{"formula": "YSc2Ir", "sg": "Cmcm", "xc": "DFT (r2SCAN)", "4d orbital population per Y atom (occupied states)": 2.1, "occupied Y 4d band centre relative to EF [eV]": -1.70, "3d orbital population per Sc atom (occupied states)": 1.8, "occupied Sc 3d band centre relative to EF [eV]": -1.79, "5d orbital population per Ir atom (occupied states)": 8.1, "occupied Ir 5d band centre relative to EF [eV]": -3.03}
{"formula": "YTi2In4", "sg": "I4/mmm", "xc": "DFT (r2SCAN)", "5p orbital population per In atom (occupied states)": 2.3, "occupied In 5p band centre relative to EF [eV]": -2.91}
{"formula": "FeCo14Ge", "sg": "P4/mmm", "xc": "DFT (r2SCAN)", "3d orbital population per Fe atom (occupied states)": 6.7, "occupied Fe 3d band centre relative to EF [eV]": -3.03, "3d orbital population per Co atom (occupied states)": 7.8, "occupied Co 3d band centre relative to EF [eV]": -2.87, "4s orbital population per Ge atom (occupied states)": 1.5, "occupied Ge 4s band centre relative to EF [eV]": -10.17}
{"formula": "Ta3O6N", "sg": "Cm", "xc": "DFT (r2SCAN)", "5d orbital population per Ta atom (occupied states)": 2.3, "occupied Ta 5d band center relative to the valence band maximum [eV]": -4.12, "2p orbital population per O atom (occupied states)": 4.9, "occupied O 2p band center relative to the valence band maximum [eV]": -3.12, "2p orbital population per N atom (occupied states)": 4.2, "occupied N 2p band center relative to the valence band maximum [eV]": -1.94}
{"formula": "MnRhSi", "sg": "Ima2", "xc": "DFT (r2SCAN)", "3d orbital population per Mn atom (occupied states)": 5.6, "occupied Mn 3d band centre relative to EF [eV]": -3.11, "4d orbital population per Rh atom (occupied states)": 8.4, "occupied Rh 4d band centre relative to EF [eV]": -3.37, "3p orbital population per Si atom (occupied states)": 3.0, "occupied Si 3p band centre relative to EF [eV]": -4.24}
{"formula": "FePtAl2", "sg": "Fm-3m", "xc": "DFT (r2SCAN)", "3d orbital population per Fe atom (occupied states)": 7.1, "occupied Fe 3d band centre relative to EF [eV]": -1.46, "5d orbital population per Pt atom (occupied states)": 9.0, "occupied Pt 5d band centre relative to EF [eV]": -4.63, "3p orbital population per Al atom (occupied states)": 2.3, "occupied Al 3p band centre relative to EF [eV]": -4.50}
{"formula": "spinel CdAl2S4", "xc": "DFT (r2SCAN)", "4d orbital population per Cd atom (occupied states)": 10, "occupied Cd 4d band center relative to the valence band maximum [eV]": -7.62, "3p orbital population per Al atom (occupied states)": 1.7, "3p orbital population per S atom (occupied states)": 4.8, "occupied S 3p band center relative to the valence band maximum [eV]": -2.29}
{"formula": "monoclinic brownmillerite Ca2Co2O5", "sg": "P2/c", "xc": "r2SCAN+U", "3d orbital population per Co atom (occupied states)": 6.8, "occupied Co 3d band center relative to the valence band maximum [eV]": -5.00, "2p orbital population per O atom (occupied states)": 5.2, "occupied O 2p band center relative to the valence band maximum [eV]": -3.01}